DFT results

lithium calcium osmium oxide LiCa3OsO6 (R-3c), (11-20) surface plane by r2SCAN -> ionization potential 3.10 eV
ZrGe2 (Cmcm), interstitial C by r2SCAN -> binding energy of one added C atom -2.87 eV, volume that one added C atom takes up 11.9 Å³, change of the cell's net moment with one C atom added 0.00 μB
KTP-type RbSnO(AsO4) by HSE06 -> calculated least direct gap 4.25 eV, density 4.66 g/cm³, energy above competing phases -34 meV/atom
Hf-V-Ga compound HfVGa (I4/mmm) by PBEsol -> net magnetic moment 0.00 μB per atom